When Cl impurity at the Sigma 3 (111) symmetric tilt boundary about [1-10] in bcc Mo (0.69 nm² per solute atom) is calculated with r2SCAN meta-GGA (remark: not checked against measurements), the surface binding energy of the solute relative to a substitutional site in bulk Mo, negative for binding, for the site inherited from the cleaved boundary is -5.90 eV.